Simulation summary

beta-silicon nitride, C$_{N}$-Vac$_{N}$ associate, charge +1, spin 1/2, on the N site with 3 Si at a mean 1.74 Å and the N site with 3 Si at a mean 1.74 Å, about C1 symmetry, nucleus: N with 3 Si at 1.73 to 1.74 Å, 2.89 Å from the atom with the most spin by r2SCAN on HSE06 geometries (remark: this charge is never the stable one) → e²Qq/h (¹⁴N) -2.20 MHz, Voronoi atomic spin population ρ 0.022 electrons